Computed values

La<sub>2</sub>Co<sub>3</sub>RuGe<sub>4</sub> (P-4m2, tetragonal)
functional: PBEsol+DMFT
long-time d-shell moment in the paramagnet (maximum over sites): 0.446 Bohr magnetons
maximum equal-time d-shell moment: 1.466 Bohr magnetons

Ti<sub>4</sub>AgC<sub>3</sub> (P6<sub>3</sub>/mmc, hexagonal)
functional: AM05
electronic DOS in a window of about ±0.4 eV centered on the Fermi energy: 0.470 states/eV per atom

TiVAl<sub>2</sub>(110) slab (P4/mmm, tetragonal), 7.7 Å film
functional: TM
calculated band gap: 0.00 eV

Ba<sub>2</sub>Pt<sub>2</sub>In (C2/c, monoclinic)
functional: r2SCAN+D3(BJ)-ATM
electronic DOS in a window of about ±0.2 eV centered on the Fermi energy: 0.372 states/eV per atom

Sr<sub>2</sub>PtNi<sub>3</sub>Ge<sub>4</sub> (P-4m2, tetragonal)
functional: rev-vdW-DF2
electronic DOS in a window of about ±0.4 eV centered on the Fermi energy: 0.580 states/eV per atom

BaMo<sub>3</sub>Te<sub>3</sub>(0001) slab (P6<sub>3</sub>/m, hexagonal), 4.6 Å film
functional: DFT (r2SCAN)
electron affinity: 3.67 eV

Al<sub>2</sub>VO<sub>5</sub>(001) slab (Cmcm, orthorhombic), 4.8 Å film
functional: r2SCAN+D3(BJ)-ATM
remark: doubtful: it includes the strain energy of another functional's geometry
specific surface energy: 1.84 J/m2

Hf6ZnSn2, (10-10) film, about 13 Å thick (on the ordered crystal's own axes), with In for the outermost Sn
functional: HSEsol
calculated band gap: 0.00 eV

Ir<sub>5</sub>Co<sub>3</sub> (Cmmm, orthorhombic), Al<sub>Co</sub> (next to 4 Co and 8 Ir), 1 in 12
functional: DFT (r2SCAN)
cell parameter a: 7.404 Å
cell length b: 7.590 Å
c-axis lattice parameter: 3.769 Å
average distance from the dopant site to its 12 nearest neighbors: 2.670 Å
change in average atomic volume: 0.615 %

WCuAl(0001) slab (P3<sub>1</sub>12, trigonal), 10.6 Å film
functional: rMS-RPBEl
electronic DOS in a window of about ±0.2 eV centered on the Fermi energy: 0.687 states/eV per atom

ordered Cs<sub>0.5</sub>K<sub>0.5</sub>NaTe<sub>0.5</sub>Se<sub>0.5</sub> (Pm, monoclinic)
functional: DFT (r2SCAN)
volume per atom: 34.7 Å³/atom

LaZr<sub>2</sub>Ga<sub>2</sub>(100) slab (I4/mmm, tetragonal), 4.3 Å film
functional: r2SCAN+SOC
work function: 3.24 eV